DFT results

- amorphous InGaZnO4 with 6.9 OH per nm², reaction O-Si(OEt)3* + H2O → O-Si(OH)(OEt)2* + EtOH (co-reactant's ligand exchange; following O-H* + Si(OEt)4 → O-Si(OEt)3* + EtOH; the grafted Si is bonded to one O of the surface), 1.16 nm² cell: r2SCAN+rVV10 (remark: one patch of a glass that a learned potential made) zero-point correction to the activation barrier (from the adsorbed state) -0.09 eV, zero-point correction to the transition-state energy (relative to the separated reactants) 0.03 eV, zero-point correction to the adsorption energy before reaction 0.12 eV, zero-point correction to the reaction energy (from the separated reactants to the separated products) 0.04 eV
- amorphous SiO2 with an OH coverage of 4.1 nm⁻², etch step (*O)3Si(OH) + H2O(g) + H2O(g) → (*O)2Si(OH)2 + *OH + H2O(g) (H2O breaking the Si-O back bond, with a second H2O as the proton's relay), one Si at the site coordinated before the step to O at 1.59, 1.61, 1.64 and 1.65 Å, 1.45 nm² simulation cell: r2SCAN+rVV10 (remark: one patch of a glass that a learned potential made; one site of one small amorphous model; the surface is metastable, as it has a lower form) zero-point correction to the activation barrier (from the adsorbed state) -0.06 eV, zero-point correction to the transition-state energy (relative to the separated reactants) 0.13 eV, zero-point correction to the co-adsorption energy of both molecules before reaction 0.19 eV, zero-point correction to the reaction energy (from the separated reactants to the separated products) 0.05 eV
- otherwise clean AlN(10-10), reaction H* + H* → H2(g) (recombinative desorption) at two top atoms that surface each other across a trough (Al-H and N-H), 1.23 nm² cell: r2SCAN+rVV10 zero-point correction to the activation barrier -0.07 eV, zero-point correction to the reaction energy (to the separated products) -0.20 eV
- clean Si0.75Ge0.25(001)-(2×1) surface of a layer commensurate with the silicon lattice (−1.0% in-plane strain), reaction B (adatom) + Si (top layer) → B (top layer) + Si (adatom) (an adatom's exchange into the top layer), 2.36 nm² surface cell: r2SCAN+rVV10 (remark: one random arrangement of the alloy) zero-point correction to the activation barrier -0.03 eV, zero-point correction to the reaction energy -0.01 eV
- Si(111):Cl with one Cl per top Si, etch step (*Si)3SiCl + HF(g) → (*Si)2SiClF + *SiH (HF breaking the Si-Si back bond), 1.15 nm² surface cell: r2SCAN+rVV10 (remark: other bonds change too) zero-point correction to the activation barrier (from the adsorbed state) -0.11 eV, zero-point correction to the transition-state energy (relative to the separated reactants) -0.08 eV, zero-point correction to the reaction energy (from the separated reactants to the product) 0.03 eV
- InP(110) (clean surface), reaction H2S(g) → SH* + H* (dissociative adsorption; SH goes to the In atom and H to the P atom) at two top atoms that surface each other across a trough (bare In and bare P), 1.47 nm² supercell: r2SCAN+rVV10 zero-point correction to the activation barrier (from the adsorbed state) -0.09 eV, zero-point correction to the transition-state energy (relative to the separated reactants) -0.03 eV, zero-point correction to the adsorption energy before reaction 0.06 eV, zero-point correction to the reaction energy (from the separated reactants to the product) 0.05 eV
- fluorinated wurtzite ZnO (10-10) surface with an F coverage of 11.9 nm⁻², ligand transfer F* + AlCl(CH3)2 → Cl* + AlF(CH3)2, which hands Cl to a top Zn atom (originally bonded to 4 F and 1 O), 1.34 nm² surface cell: r2SCAN+rVV10 (remark: the surface is metastable, as it has a lower form) zero-point correction to the activation barrier (from the adsorbed state) 0.00 eV, zero-point correction to the transition-state energy (relative to the separated reactants) 0.04 eV, zero-point correction to the adsorption energy before reaction 0.04 eV, zero-point correction to the reaction energy (from the separated reactants to the separated products) 0.00 eV
- bare Ti(0001), etch step CH3F(g) → CH3 (on 3 Ti) + F (on 3 Ti) (CH3F breaking its C-F bond), 1.19 nm² cell: r2SCAN+rVV10 (remark: r2SCAN+rVV10's magnetism here may be an artefact) zero-point correction to the activation barrier (from the adsorbed state) -0.08 eV, zero-point correction to the transition-state energy (relative to the separated reactants) -0.05 eV, zero-point correction to the adsorption energy before reaction 0.03 eV, zero-point correction to the reaction energy (from the separated reactants to the product) -0.08 eV
- otherwise H-covered Si(001)-2×1 with unrebonded SB steps, reaction Cl* + H* → HCl(g) (recombinative desorption) at two neighbouring atoms of a step's edge (Ge-Cl and Ge-H), 4.73 nm² cell: r2SCAN+rVV10 (remark: the saddle may be that of another motion) zero-point correction to the activation barrier -0.04 eV
- otherwise clean Ge(001)-2×1, reaction H* + H* → H2(g) (recombinative desorption) at the two atoms of one dimer (Ge-H and Ge-H), 2.56 nm² cell: r2SCAN+rVV10 (remark: other bonds change too; the surface rearranged as it relaxed) zero-point correction to the activation barrier -0.11 eV, zero-point correction to the reaction energy (to the separated products) -0.13 eV
- (2×2)-O/Ru(0001) with 1/4 ML of O at hcp sites, reaction SiMe3(NMe2) → SiMe3* + NMe2* (dissociative adsorption), 1.01 nm² surface cell: r2SCAN+rVV10 zero-point correction to the activation barrier (from the adsorbed state) -0.04 eV, zero-point correction to the transition-state energy (relative to the separated reactants) -0.05 eV, zero-point correction to the adsorption energy before reaction -0.01 eV, zero-point correction to the reaction energy (from the separated reactants to the product) -0.02 eV
- adsorbate-free GaAs(001)-β2(2×4), reaction GaCl3(g) → GaCl2* + Cl* (dissociative adsorption; GaCl2 goes to the Ga atom and Cl to the As atom) at a threefold atom at the trench's edge and the dimer atom that it bears (bare Ga and bare As), 2.55 nm² surface cell: r2SCAN+rVV10 zero-point correction to the activation barrier (from the adsorbed state) -0.03 eV, zero-point correction to the transition-state energy (relative to the separated reactants) -0.01 eV, zero-point correction to the adsorption energy before reaction 0.02 eV
- β-Si3N4(0001) with 6.0 NH2 and 6.0 NH per nm², etch step (*N)2(*NH)SiF + HF(g) → (*N)(*NH)SiF2 + *NH (HF breaking the Si-N back bond (to *N), with a neighbouring group of the surface as the proton's relay), 1.50 nm² cell: r2SCAN+rVV10 zero-point correction to the activation barrier (from the adsorbed state) -0.04 eV, zero-point correction to the transition-state energy (relative to the separated reactants) 0.01 eV, zero-point correction to the adsorption energy before reaction 0.05 eV, zero-point correction to the reaction energy (from the separated reactants to the product) 0.12 eV
- otherwise H-covered GaN(0001), reaction NH2* + H* → NH3(g) (recombinative desorption) at two neighbouring top atoms (Ga-NH2 and Ga-H), H on three top atoms in four, 1.05 nm² cell: r2SCAN+rVV10 (remark: the surface rearranged as it relaxed) zero-point correction to the activation barrier -0.09 eV, zero-point correction to the reaction energy (to the separated products) -0.04 eV
- hydroxylated α-Al2O3(0001), with 15.3 bridging OH per nm², reaction O-H* + ZnEt2 → O-ZnEt* + C2H6 (first ligand exchange), 1.37 nm² cell: r2SCAN+rVV10 zero-point correction to the activation barrier (from the adsorbed state) -0.12 eV, zero-point correction to the transition-state energy (relative to the separated reactants) -0.12 eV, zero-point correction to the adsorption energy before reaction 0.01 eV, zero-point correction to the reaction energy (from the separated reactants to the separated products) -0.02 eV